Computed values

| Compound | Space group | System | Theory | Remark | Result |
|---|---|---|---|---|---|
| NbAl3 | I4/mmm | S migration by the interstitial mechanism, at the highest saddle for diffusion within the (001) plane, S next to 4 Al and 2 Nb, host Al displaced off the lattice sites | r2SCAN | rough, from a coarse k-mesh | relaxation volume ΔV_rel 23.4 Å^3 |
| C | Fd-3m | Al on C's site next to S on C's site, in its lowest form at each charge | r2SCAN | - | relaxation volume for q = +1, EF at the VBM 16.9 Å^3; relaxation volume ΔV_rel of the +1 charge state, Fermi energy at the conduction band edge 17.8 Å^3; slope of defect formation energy vs. (001) biaxial tensile strain, charge state +1, Fermi level at VBM -851 meV/%; lowest slope of formation energy vs. tensile strain among defect orientations, uniaxial stress along [110], charge +1, Fermi level at the valence band maximum -492 meV/%; upper limit over orientations of the formation energy vs. tensile strain slope, uniaxial stress along [110], charge +1, Fermi energy at the valence band edge -348 meV/% |
| zircon (ZrSiO₄) | - | phosphorus-vacancy pair (P_Si–Va_Zr), in its lowest form at each charge | DD-r²SCAN | not checked against measurements | relaxation volume for q = -1, EF at the VBM 2.8 Å^3; relaxation volume ΔV_rel of the -1 charge state, Fermi energy at the conduction band edge -1.5 Å^3; slope of defect formation energy vs. (001) biaxial tensile strain, charge state -1, Fermi level at VBM -28 meV/%; lowest slope of formation energy vs. tensile strain among defect orientations, uniaxial stress along [100], charge -1, Fermi level at the valence band maximum -98 meV/%; upper limit over orientations of the formation energy vs. tensile strain slope, uniaxial stress along [100], charge -1, Fermi energy at the valence band edge 71 meV/% |
| HfZrO4 | Pc | Sc on Hf's site next to Y on Zr's site, an ordered alloy, in its lowest form at each charge | r2SCAN | the pair may not be bound; not checked against measurements | relaxation volume for q = -2, EF at the VBM 7.9 Å^3; relaxation volume ΔV_rel of the -2 charge state, Fermi energy at the conduction band edge 3.8 Å^3; slope of defect formation energy vs. (001) biaxial tensile strain, charge state -2, Fermi level at VBM -119 meV/%; formation energy change per unit tensile strain under [100] uniaxial stress, q = -2, EF at the valence band maximum 15 meV/% |